Calculated properties

[transition-state theory on optB88-vdW//r2SCAN+rVV10] a-HfO2 (6.7 OH/nm²), reaction O-H* + HfCl4 → O-HfCl3* + HCl at a full inhibitor layer of benzoic acid (bound by PhCOOH + OH* → C7H5O2* + H2O; 5.0 per nm²), less one molecule per cell,, 10 Pa gas pressure, 1.19 nm² cell (remark: not checked against measurements; a higher saddle may lie on the way; a surface atom is drawn up, over an unknown barrier; an unconfirmed saddle; one patch of a glass that a learned potential made; the inhibitors move aside, over an unknown barrier; with estimated vibrations): log10 of the net rate per site in s⁻¹, ignoring competing reactions (150 °C) = -2.2, log10 of the net rate per site in s⁻¹, ignoring competing reactions (250 °C) = -1.8, log10 of the net rate per site in s⁻¹, ignoring competing reactions (350 °C) = -1.6